Simulation summary

r²SCAN+D3(BJ) gives Bi substituting for Zn (site 3 of 4) in rhombohedral Zn₄BeTe₅ (space group R3m, #160) (1 out of 16) (remark: doubtful: the moment doesn't fit the electron count, so bands are partly filled on this k-mesh) a calculated widest band gap in the vicinity of the Fermi level of 0.458 eV and a calculated energy separation between the highest filled and lowest empty states of 0.000 eV.

DFT-HSE06 predicts that Y substituting for Ca in tetragonal CaB₂C₂ (space group I4/mcm, #140) (1 out of 8) has a calculated widest band gap in the vicinity of the Fermi level of 0.780 eV and a calculated energy separation between the highest filled and lowest empty states of 0.000 eV.

PBEsol0 gives geikielite (MgTiO3) (space group R-3) a calculated widest band gap in the vicinity of the Fermi level of 6.163 eV and a calculated energy separation between the highest filled and lowest empty states of 6.163 eV. In the lab, it shows a band gap of 3.7 eV (298 K).

evGW0@r²SCAN gives Si substituting for O in cubic Mg₂GeO₄ (space group Fd3̄m, #227) (1 out of 32) a calculated widest band gap in the vicinity of the Fermi level of 2.785 eV and a calculated energy separation between the highest filled and lowest empty states of 2.785 eV. Experiment gives Mg2GeO4 (spinel, Fd-3m) an optical gap of 5.1 eV (film, spectroscopic ellipsometry).